| Formula | Symmetry | Case | Method | Lowest optical phonon at the zone centre (negative if imaginary) [cm⁻¹] |
|---|---|---|---|---|
| trigonal Al1 Ga1 N1 P1 | P3m1, #156 | - | SevenNet-0 (machine-learned potential) | 110.7 |
| Nb3Mo3NiAl | Pmm2 | - | PET-OMat-S (machine-learned potential) | 97.03 |
| half-Heusler TiNiSn | F-43m | +2.25% biaxial strain in the (001) plane | rev-vdW-DF2 | 196.6 |
| tetragonal Ga2 O2 Se1 | I4/mmm, #139 | - | DFT-PBE | -102.3 |
| rhombohedral molybdenum titanium nitride (Mo3TiN4) | R-3m, #166 | - | MACE-MPA-0 (machine-learned potential) | -99.78 |
| triclinic Ge3 S4 Se2 | P-1, #2 | - | PET-OMAD-S+D3(BJ) (machine-learned potential) | 92.03 |
| AgCrS2 | R3m | - | DFT-r2SCAN | 31.04 |
| tetragonal TlS | I4/mcm | on the lattice of TlSe | DFT-PBE | -28.62 |
| tetragonal intermetallic Fe5Co2Ni3 | P4/mmm, #123 | - | EAM (force field) | 62.12 |
| ScInN2 | P4/mmm | -3% uniaxial strain along [110] | DFT-PBEsol | 125.8 |
| trigonal In1 N1 P1 Sc1 | P3m1, #156 | +2.25% biaxial strain in the (0001) plane | PET-OMAD-S (machine-learned potential) | 92.33 |
| BiSbS3 | - | sheet | DFT-PBEsol | 48.39 |